DFT results

Q: What does r²SCAN+rVV10 give for Rh2 Se3 (Pbcn) (without spin polarization)?
A: The mass density is 8.11 g/cc, the cohesive energy (E_coh) is 4.47 eV per atom and the density of states at the Fermi level is 0.065 per eV per atom.

Task: estimate the r²SCAN result for Mo4 Si1 (Pccm).
Answer: mass density 9.22 g/cc, energy relative to competing phases 33 meV per atom, cohesive energy (E_coh) 5.67 eV per atom and density of states at the Fermi level 0.47 per eV per atom

Task: estimate the r²SCAN result for RbK2LiGe2Si2 (Pmmn).
Answer: mass density 2.55 g/cc, energy relative to competing phases 25 meV per atom and cohesive energy (E_coh) 2.87 eV per atom

Q: What does r²SCAN give for Ca1 Hf5 Pd1 (P4/nmm)?
A: The mass density is 10.68 g/cc, the energy relative to competing phases is 107 meV per atom, the cohesive energy (E_coh) is 5.55 eV per atom and the density of states at the Fermi level is 0.93 per eV per atom.

Q: What does r²SCAN give for breithauptite (NiSb) (P6₃/mmc)?
A: The mass density is 8.75 g/cc, the energy relative to competing phases is -76 meV per atom, the cohesive energy (E_coh) is 3.85 eV per atom and the density of states at the Fermi level is 0.43 per eV per atom.
In the lab, it shows a density of 8.639 g/cm³ (breithauptite, X-ray density).

Task: estimate the r²SCAN+U+rVV10 result for BiNi2TiO6 (R-3).
Answer: mass density 7.02 g/cc and energy relative to competing phases 51 meV per atom

Task: estimate the r²SCAN result for Cs2K3Ti2F13 (Cm).
Answer: mass density 3.10 g/cc and cohesive energy (E_coh) 4.68 eV per atom

Q: What does r²SCAN give for As3 Mn4 Ni4 Sb1 (P4̄3m)?
A: The mass density is 7.25 g/cc, the energy relative to competing phases is 16 meV per atom, the cohesive energy (E_coh) is 3.95 eV per atom and the density of states at the Fermi level is 0.31 per eV per atom.

Task: estimate the r²SCAN result for Cd3NiCr8S16 (Cmc21).
Answer: mass density 4.19 g/cc and cohesive energy (E_coh) 3.93 eV per atom

Q: What does r²SCAN+U give for Li5NiO4 (Pmmn)?
A: The mass density is 2.77 g/cc and the energy relative to competing phases is 44 meV per atom.

Task: estimate the r²SCAN result for Fe4 Ge2 Si4 Y3 (Cmmm).
Answer: mass density 5.71 g/cc, cohesive energy (E_coh) 4.98 eV per atom and density of states at the Fermi level 0.344 per eV per atom

Q: What does r²SCAN+U+rVV10 give for Cu1 F1 Fe1 H2 O3 (P1)?
A: The mass density is 4.60 g/cc and the energy relative to competing phases is 23 meV per atom.

Q: What does r²SCAN give for Cr1 Hf1 N1 (P4/nmm)?
A: The mass density is 11.10 g/cc, the energy relative to competing phases is 68 meV per atom, the cohesive energy (E_coh) is 6.09 eV per atom and the density of states at the Fermi level is 0.44 per eV per atom.

Task: estimate the r²SCAN result for Y4B3 (Pmmm) (no spin).
Answer: mass density 4.58 g/cc, cohesive energy (E_coh) 5.37 eV per atom and density of states at the Fermi level 0.858 per eV per atom

Task: estimate the r²SCAN+rVV10 result for α-B₂O₃.
Answer: mass density 2.60 g/cc and cohesive energy (E_coh) 6.81 eV per atom
Experiment gives it a density of 2.56 g/cm³ (B2O3-I (hexagonal)) and a cohesive energy of 6.4718 eV per atom (hexagonal, 0 K).

Q: What does r²SCAN+rVV10 give for Ge1 In2 Pd1 Te5 (P1)?
A: The mass density is 6.43 g/cc, the energy relative to competing phases is 78 meV per atom, the cohesive energy (E_coh) is 3.21 eV per atom and the density of states at the Fermi level is 0.23 per eV per atom.

Task: estimate the r²SCAN+U result for Ba1 Fe2 O6 Ti1 (Cm).
Answer: mass density 5.43 g/cc and energy relative to competing phases 30 meV per atom

Task: estimate the r²SCAN result for Au7 Fe2 Nb1 (P4/mmm).
Answer: mass density 15.72 g/cc, energy relative to competing phases 109 meV per atom, cohesive energy (E_coh) 3.91 eV per atom and density of states at the Fermi level 0.69 per eV per atom

Q: What does r²SCAN give for Nb1 O3 Sc1 (Pbca)?
A: The mass density is 5.09 g/cc, the energy relative to competing phases is 57 meV per atom and the cohesive energy (E_coh) is 6.99 eV per atom.

Task: estimate the r²SCAN+rVV10 result for Ge1 Pt3 Se5 (Pm).
Answer: mass density 9.72 g/cc, energy relative to competing phases 25 meV per atom, cohesive energy (E_coh) 4.47 eV per atom and density of states at the Fermi level 0.11 per eV per atom

Q: What does r²SCAN give for Al2MoO5 (C2/c)?
A: The mass density is 5.05 g/cc, the energy relative to competing phases is 41 meV per atom, the cohesive energy (E_coh) is 6.19 eV per atom and the density of states at the Fermi level is 0.07 per eV per atom.

Task: estimate the r²SCAN result for Ba3 O4 (I4/mmm).
Answer: mass density 5.73 g/cc, energy relative to competing phases 33 meV per atom and cohesive energy (E_coh) 4.94 eV per atom

Q: What does r²SCAN give for NiAs-type CrSe (P63/mmc)?
A: The mass density is 5.64 g/cc, the energy relative to competing phases is 37 meV per atom, the cohesive energy (E_coh) is 3.69 eV per atom and the density of states at the Fermi level is 0.31 per eV per atom.
Experimentally, it has a density of 6.1 g/cm³.

Task: estimate the r²SCAN result for Ge1 Ta3 (Pnma) (without spin polarization).
Answer: mass density 14.85 g/cc, cohesive energy (E_coh) 7.27 eV per atom and density of states at the Fermi level 0.366 per eV per atom
When Ge1 Ta3 (Fe3P type, I-4) is measured, the density is 14.83 g/cm³ (X-ray density, X-ray powder diffraction).